Simulation summary

Rh3Cu7 (space group C2/m, monoclinic) by r2SCAN -> permittivity at 633 nm (ε1) -11, permittivity at 633 nm (ε2) 21
La12Ir6In (space group Im-3, cubic) by r2SCAN -> permittivity at 633 nm (ε1) -3.8, permittivity at 633 nm (ε2) 18